DFT results

compound	symmetry	case	method	Néel temperature from linear-response theory [K]	experiment
CsTiCl4	P4/mmm, no. 123	-	r2SCAN linear response, Monte Carlo	61	-
BaCo3O6	P63/m	transition: Néel	r2SCAN linear response, Monte Carlo	58	-
CaFeSi	P4/nmm, no. 129	transition: Néel	r2SCAN linear response, Monte Carlo	297	-
K2WTcO6	P4/mmm	transition: Néel	r2SCAN linear response, Monte Carlo	707	-
KRuF4	Cmcm, no. 63	-	r2SCAN linear response, Monte Carlo	40	-
Sr3Os2Tc2O12	R32, no. 155	transition: Néel	r2SCAN linear response, Monte Carlo	872	-
K2RuNbO6	P4/mmm, no. 123	transition: Néel	r2SCAN linear response, Monte Carlo	421	-
CsTcO(OH)F2	Pnma	transition: Néel	r2SCAN linear response, Monte Carlo	272	-
Na5Co2S4Br	I4mm, no. 107	-	r2SCAN linear response, Monte Carlo	143	-
NiTeO4	P2_1/c, no. 14	-	r2SCAN linear response, Monte Carlo	88	-
Sr3Tc2O7	I4/mmm, no. 139	-	r2SCAN linear response, Monte Carlo	632	-
BaLaFeO4	I4mm, no. 107	-	r2SCAN linear response, Monte Carlo	343	BaLaFeO4 (K2NiF4 type, I4/mmm): Néel temperature 341 K